formula & space group & functional & result \\
\hline
monoclinic Li$_{2}$NpSn$_{3}$Se$_{6}$ & C2/m & r2SCAN+rVV10 & n-type DOS effective mass 6.6 mₑ; effective conduction band density of states (300 K) 4.3e+20 cm^-3; energy separation to the next conduction band of the same spin 0.00 eV; hole effective mass 0.63 mₑ; valence-band density-of-states effective mass 0.92 mₑ; N$_{V}$ (300 K) 2.2e+19 cm^-3 \\
orthorhombic Ca$_{2}$NbN$_{3}$ & Cmce & r²SCAN & n-type DOS effective mass 0.71 mₑ; effective conduction band density of states (300 K) 1.5e+19 cm^-3; energy difference between the first and second conduction bands 0.40 eV; hole effective mass 0.92 mₑ; valence-band density-of-states effective mass 2.1 mₑ; N$_{V}$ (300 K) 7.8e+19 cm^-3 \\
orthorhombic LaSb$_{3}$O$_{9}$ & Cmcm & r²SCAN & n-type DOS effective mass 0.37 mₑ; effective conduction band density of states (300 K) 5.7e+18 cm^-3; energy difference between the first and second conduction bands 1.03 eV; hole effective mass 2.1 mₑ; valence-band density-of-states effective mass 3.2 mₑ; N$_{V}$ (300 K) 1.4e+20 cm^-3 \\
orthorhombic Er$_{3}$B$_{5}$O$_{12}$ & Pmna & r²SCAN & n-type DOS effective mass 1.4 mₑ; effective conduction band density of states (300 K) 4.3e+19 cm^-3; energy difference between the first and second conduction bands 0.06 eV; hole effective mass 5.3 mₑ; valence-band density-of-states effective mass 7.3 mₑ; N$_{V}$ (300 K) 4.9e+20 cm^-3 \\